Computed values

With DFT-r2SCAN, we obtain for the (001) facet of tetragonal Y5AuTe4 [I4/m, no. 87] (film thickness 6.1 Å) an average nearest-neighbor distance ⟨dNN⟩ of 2.954 angstrom, a vertical distance between the film's topmost and bottommost nuclei of 3.672 angstrom and a minimum interatomic distance of 2.673 angstrom.